First-principles data

3C-SiC [F-43m], Ba on C's site by r²SCAN (remark: the spin is unsure) → on-site magnetic moment of Ba in the +1 charge state, integrated over the PAW sphere 0.01 μ_B